First-principles data

| crystal | symmetry | theory | theoretical band gap [eV] |
|---|---|---|---|
| Lu8Bi7NbO32 | C2 | r2SCANh | 2.17 |